PBE predicts that a neutral missing C atom (site 2 of 2) in Ta6C2N (space group P312) (27-atom cell, μ_i = μ_i(pure element)) has an E_form of 2.35 eV.

PBE predicts that a neutral missing As atom (site 4 of 4) in In2Ga3PAs4 (space group Cm) (30-atom cell, μ_i = μ_i(pure element)) (remark: doubtful: it includes the strain energy of another functional's geometry) has an E_form of 2.51 eV.

MACE-MPA-0 (machine-learned potential) gives a neutral Se vacancy in TiSnS3Se (space group P3m1) (24-atom cell, from the pure elements) (remark: doubtful: it includes the strain energy of another functional's geometry) an E_form of 0.96 eV.

PET-OMat-S+D3(BJ) (machine-learned potential) gives a neutral missing Sb atom in BiSbTe3 (space group R3m) (35-atom cell, μ_i = μ_i(pure element)) an E_form of 1.34 eV.